DFT results

HSE03 run on Hf2ZrSnS8 [Pm, no. 6], free-standing 2D crystal, 1 layer thick finished: electron affinity = 5.49 eV
r2SCAN+D3(BJ) run on TiP2O6F2 [P-3m1, no. 164], free-standing 2D crystal, 3L finished: electron affinity = 5.36 eV